According to RPBE//rev-vdW-DF2, N transfer from adsorbed HfNCl2 to the Hf/N-terminated HfN(100) surface to give HfCl2* and N* (remark: this method puts whole depositions too far uphill; the program warned about an electronic state) has a reaction energy (each species adsorbed separately) of 2.37 eV. According to optB88-vdW//rev-vdW-DF2, CO_ad → Cad + O_ad on the (111) surface of Rh (remark: not checked against measurements) has a reaction energy (each species adsorbed separately) of 1.00 eV. At the optB88-vdW//rev-vdW-DF2 level, the reaction CH3* → CH2* + H* on Al/Ni-terminated NiAl(110) precovered with 8.5 CH3 per nm² (0.94 nm² cell) (remark: not checked against measurements; the layer rearranges into a higher form than its reference, and a lower one may exist) shows a reaction energy (each species adsorbed separately) of 0.30 eV. At the r2SCAN+rVV10//rev-vdW-DF2 level, the surface reaction SiF_ads + H_ads → HF_ads + Si_ads on Mo(321) (remark: not checked against measurements) shows a reaction energy (each species adsorbed separately) of 1.52 eV. At the r2SCAN+rVV10//rev-vdW-DF2 level, dissociation of cyclo[CH(CH2CH3)CH2CH2CH2CH2]* into cyclo[C(CH2CH3)CH2CH2CH2CH2]* and H* on the Ru/Si-terminated (110) slab of CsCl-type RuSi (remark: not checked against measurements) shows a reaction energy (each species adsorbed separately) of 0.80 eV. At the optB88-vdW//r2SCAN+rVV10 level, the reaction C2H2N3* + H* → triazole at a full inhibitor layer of 1,2,4-triazole (bound by triazole + NH2* → C2H2N3* + NH3; 3.4 per nm²) on a-Si3N4 with an areal density of 4.3 per nm² for NH2 and 4.3 per nm² for NH (1.16 nm² cell) (remark: r2SCAN+rVV10 missed its lab check on layers' densities and losses; its edge-sharing tetrahedra may be unusually reactive; one patch of a glass that a learned potential made; the slab has a lower form) shows a reaction energy (to the adsorbed products) of 1.70 eV, a reaction energy (to the separated products) of 3.67 eV and a desorption energy of the gaseous product of 1.97 eV. At the r2SCAN+rVV10 level, the etch step *CuCl + *Cl → CuCl2(g) (the Cu is an adatom, and takes Cl from the terrace) on Cu(100) at a terrace loading of 3.9 Cl/nm² (1.01 nm² cell) (remark: not checked against measurements; the open-shell product is less sure) shows a reaction energy (to the separated products) of 3.72 eV and a desorption energy of the gaseous product of 3.80 eV. According to rev-vdW-DF2//r2SCAN+rVV10, the reaction MoCl5 → MoCl4* + Cl* at a full inhibitor layer of acetic acid (bound by AcOH → C2H3O2* + ½ H2; 7.6 per nm²), less one molecule per cell, on bare Ru(0001) surface (1.57 nm² cell) (remark: not checked against measurements; the inhibitors move aside, over an unknown barrier) has a reaction energy (from the separated reactants to the adsorbed products) of -1.76 eV. According to optB88-vdW//r2SCAN+rVV10, the reaction O-H* + Ru(EtCp)(NC4H4) → O-Ru(EtCp)* + pyrrole (Ru(EtCp)(NC4H4) = (ethylcyclopentadienyl)(pyrrolyl)ruthenium) at a full inhibitor layer of bis(dimethylamino)dimethylsilane (bound by SiMe2(NMe2)2 + H* → SiC4H12N* + C2H7N; 2.1 per nm²), less one molecule per cell, on amorphous SiO2 surface with an OH density of 4.1 nm⁻² (1.45 nm² cell) (remark: not checked against measurements; one patch of a glass that a learned potential made; the reference layer relaxed to a lower form; the slab has a lower form) has a reaction energy (from the separated reactants to the adsorbed products) of -0.40 eV and a reaction energy (from the separated reactants to the separated products) of 0.82 eV. According to optB88-vdW//rev-vdW-DF2, the reaction Rh(CH2CHCH2)(CO)2* + H* → Rh(CO)2* + CH3CHCH2* on the Al/Rh-terminated RhAl(110) surface (remark: this method puts whole depositions too far uphill) has a reaction energy (each species adsorbed separately) of -0.23 eV. According to optB88-vdW//rev-vdW-DF2, the decomposition of chemisorbed or physisorbed AlHF to surface-bound AlH and F on Al/Co-terminated CoAl(110) (remark: this method puts whole depositions too far uphill) has a reaction energy (each species adsorbed separately) of 1.35 eV. At the optB88-vdW//rev-vdW-DF2 level, the dissociation step *CCCCC → *CCCC + *C on the Al-terminated (110) facet of Al3Ti (remark: not checked against measurements) shows a reaction energy (each species adsorbed separately) of 0.61 eV. According to rev-vdW-DF2, the reaction CNH2* → NH2* + C* on Si-terminated TiSi(210) (axes b < c < a) (remark: not checked against measurements; the surface itself rearranges) has a reaction energy (each species adsorbed separately) of 0.21 eV. According to r2SCAN+rVV10//rev-vdW-DF2, the reaction HCl* + O* → OH* + Cl* on Mo/N-terminated β-Mo2N(001) (remark: not checked against measurements) has a reaction energy (each species adsorbed separately) of -1.80 eV. At the RPBE//rev-vdW-DF2 level, SiF4(ads) → SiF3(ads) + F(ads) on Si-terminated Mo3Si(110) (remark: not checked against measurements) shows a reaction energy (each species adsorbed separately) of -0.26 eV. According to rev-vdW-DF2, the fragmentation of surface-bound CH2NH2 into surface-bound CH2 and NH2 on the Si-terminated (021) plane of C49-type TiSi2 (a shortest, b longest) (remark: not checked against measurements) has a reaction energy (each species adsorbed separately) of -0.79 eV. According to r2SCAN+rVV10, the reaction H* + H* → H2(g) (recombinative desorption) at an adatom and the nearest rest atom (N-H and In-H) on InN (0001) growth surface, 2×2, with N adatoms and H surface coverage (1.30 nm² cell) (remark: not checked against measurements; a structure isn't fully relaxed) has a reaction energy (to the separated products) of 2.67 eV and a desorption energy of the gaseous product of 0.14 eV. According to rev-vdW-DF2//r2SCAN+rVV10, the ligand transfer O* + NbCl5 → O-NbCl4* + Cl*, which hands Cl to a top In atom (originally bonded to 5 O) on clean bixbyite In2O3(111) (1.78 nm² cell) (remark: not checked against measurements; other bonds change too) has a reaction energy (from the separated reactants to the product) of -3.05 eV and a reaction energy (from the separated reactants to the product, at the best site found) of -2.94 eV. According to rev-vdW-DF2, the reaction SiHCl* → SiCl* + H* on Si-terminated hexagonal MoSi2(10-11) (remark: not checked against measurements) has a reaction energy (each species adsorbed separately) of -0.48 eV. According to r2SCAN+rVV10//rev-vdW-DF2, SiClN(C(CH3)(NCH3))(CH3)* → SiN(C(CH3)(NCH3))(CH3)* + Cl* on the Co/Si-terminated CoSi(100) surface (remark: not checked against measurements; the slab's lower magnetic state isn't used) has a reaction energy (each species adsorbed separately) of 0.27 eV. At the optB88-vdW//rev-vdW-DF2 level, CHC(ads) → C2(ads) + H(ads) on Si-terminated PtSi(011) (axes b < a < c) (remark: not checked against measurements) shows a reaction energy (each species adsorbed separately) of 0.93 eV. According to optB88-vdW//r2SCAN+rVV10, the reaction HfCl4 → HfCl3* + Cl* at a full inhibitor layer of methanethiol (bound by MeSH → CH3S* + ½ H2; 8.1 per nm²), less one molecule per cell, on bare W(110) (1.48 nm² cell) (remark: not checked against measurements; a product has no bond to the surface, and might desorb; other bonds change too; the inhibitors move aside, over an unknown barrier; the reference layer relaxed to a lower form) has a reaction energy (from the separated reactants to the adsorbed products) of -0.61 eV. According to r2SCAN+rVV10//rev-vdW-DF2, NiI2(ads) → NiI(ads) + I(ads) on Si-terminated NiSi2(111) (remark: this method puts whole depositions too far uphill) has a reaction energy (each species adsorbed separately) of -0.58 eV. At the PBE0-D3(BJ) on r2SCAN+rVV10 geometries level, the reaction Hf-O + H2 → Hf-H + H-O of one molecule with one Hf-O bond in vitreous HfO2 (at one 1.91 Å bond picked for a low product, with the attacked Hf bonded to 6 O, and the leaving O to 2 Hf at an angle of 140° to the bond) (remark: the same calculation in r2SCAN+rVV10 missed its lab check on reaction energies; a learned potential made the glass; the search is unsure in glasses with a metal; the attacked bond doesn't fully break) shows a reaction energy (from the free gas and the empty glass, negative if favourable) of 0.01 eV. According to r2SCAN+rVV10, the reaction MoOCl4 → MoCl4* + O* on bare WC(0001), ending in W (0.88 nm² cell) (remark: not checked against measurements) has a reaction energy (from the separated reactants to the adsorbed products) of -7.50 eV. At the HSE06-D3(BJ)//r2SCAN+rVV10 with a CCSD(T) cluster correction level, the reaction Cl* + H* → HCl(g) (recombinative desorption) at two bonded surface atoms (Si-Cl and Ge-H) on otherwise H-covered Si(110) (1.25 nm² cell) (remark: not checked against measurements) shows a reaction energy (to the separated products) of 2.69 eV, a reaction energy (to the adsorbed products, before desorption) of 2.43 eV and a desorption energy of the gaseous product of 0.26 eV. At the rev-vdW-DF2//r2SCAN+rVV10 level, the reaction C (second layer) + Si (top layer) → C (top layer) + Si (second layer) (direct exchange between the top two layers; the two bonded atoms swap places directly, with no adatom or vacancy to help) on Si(001)-(2×1)-H surface with the in-plane lattice strained +1.5% from its unstrained value (2.44 nm² cell) (remark: not checked against measurements) shows a reaction energy of -0.49 eV. According to optB88-vdW//rev-vdW-DF2, C5H6(a) → C5H5(a) + H(a) on CoSi2(110) (Co/Si-terminated) (remark: not checked against measurements) has a reaction energy (each species adsorbed separately) of 0.21 eV. At the HSE06-D3(BJ)//r2SCAN+rVV10 level, the reaction N (adatom) + Si (top layer) → N (top layer) + Si (adatom) (an adatom's exchange into the top layer) on clean Si(001)-2×1 at an in-plane strain of −1.5% (2.29 nm² cell) (remark: not checked against measurements) shows a reaction energy of 0.58 eV and a reaction energy (to the product, at the best site found) of 0.38 eV. According to HSE06-D3(BJ)//r2SCAN+rVV10, the reaction O-AlMeCl* + H2O → O-AlCl(OH)* + CH4 (co-reactant's ligand exchange; following O-H* + AlMe2Cl → O-AlMeCl* + CH4; the grafted Al is bonded to one O and one OH of the surface) on amorphous InGaZnO4 with 6.9 OH per nm² (1.16 nm² cell) (remark: not checked against measurements; one patch of a glass that a learned potential made; other bonds change too) has a reaction energy (from the separated reactants to the separated products) of -1.36 eV, a reaction energy (from the separated reactants to the adsorbed products, before desorption) of -1.64 eV and a desorption energy of the gaseous product of 0.28 eV. At the PBE0-D3(BJ) on r2SCAN+rVV10 geometries level, the reaction Na-O + H2O → Na-OH + H-O of one molecule with one Na-O bond in amorphous Na2Si2O5 (at one 2.2 Å bond picked as typical, with the attacked Na bonded to 6 O, and the leaving O to 1 Si and 3 Na at angles of 93°, 103° and 124° to the bond) (remark: the same calculation in r2SCAN+rVV10 missed its lab check on reaction energies; a learned potential made the glass; other bonds change too; the search is unsure in glasses with a metal; the attacked bond doesn't fully break) shows a reaction energy (from the free gas and the empty glass, negative if favourable) of 0.12 eV. At the RPBE//rev-vdW-DF2 level, SiFI2(ads) → SiI2(ads) + F(ads) on Si-terminated TaSi2(10-12) (remark: not checked against measurements) shows a reaction energy (each species adsorbed separately) of 0.16 eV.